ferroelectric Pca2_1 ZrO2(001) film sandwiched between Hf(0001) electrodes under short-circuit conditions, 8 cation planes thick, hcp Hf strained to fit the film, abrupt single-domain model, polarization counted from cubic fluorite, at the interface that the polarization points away from by r²SCAN+rVV10 (remark: not checked against measurements) → areal density of contacts from the film's O to the electrode's Hf 22.5 per nm², shortest length of contacts from the film's O to the electrode's Hf 2.13 Å, mean length of contacts from the film's O to the electrode's Hf 2.23 Å, areal density of contacts from the film's Zr to the electrode's Hf 26.3 per nm², shortest length of contacts from the film's Zr to the electrode's Hf 3.08 Å, mean length of contacts from the film's Zr to the electrode's Hf 3.54 Å